DFT results

When a free-standing (010) film of 6 cation layers cut from polar orthorhombic (Pca21) ZrO2 (polar axis c, 2×1 cell, bare, doped with 1 La for Zr and 1 interstitial H per 54 Å² cell, dopants in the middle layers) is calculated with r2SCAN+rVV10 (remark: not checked against measurements; the doped film is only metastable), the site-averaged lanthanum effective coordination number is 7.7, the mean distance from La to its bonded neighbours is 2.465 angstrom, the ⟨q_Bader⟩ of La is 2.16 e, the shortest lanthanum–hydrogen distance is 4.63 angstrom and the average change in the vectors between bonded atoms far from any dopant is 0.10 angstrom.
When a Pca2_1 HfO2 (010) slab in vacuum (6 cation layers) (polar axis c, 2×1 cell, bare, doped with 1 La for Hf and 1 interstitial H per 53 Å² cell, dopants in the second cation layer at the face with the higher vacuum level before doping) is calculated with r2SCAN+rVV10 (remark: not checked against measurements), the site-averaged lanthanum effective coordination number is 6.5, the mean distance from La to its bonded neighbours is 2.419 angstrom, the ⟨q_Bader⟩ of La is 2.17 e, the shortest lanthanum–hydrogen distance is 3.06 angstrom and the average change in the vectors between bonded atoms far from any dopant is 0.02 angstrom.